Calculated properties

compound & space group & theory & remark & enthalpy of mixing ΔH_mix from the Fm3̄m end members LaN and LaP [meV/atom] \\
\hline
La2PN & P4/mmm & LDA & doubtful: it includes the strain energy of another functional's geometry & 286.1 \\